First-principles data

formula, space group, system, experiment, functional, result
zincblende gallium arsenide, F-43m, -, bulk modulus 75.3 GPa (293 K), GFN1-xTB (tight binding), incompressibility 56 GPa
lanthanum disilicate (La2Si2O7), Fd-3m, "-2.4% [001] uniaxial strain, lateral dimensions fixed", -, GGA-PBE, mean nearest-neighbor separation 1.958 angstrom; shortest center-to-vertex distance in the La coordination polyhedron 2.163 angstrom; largest La–ligand distance in the first coordination shell 2.163 angstrom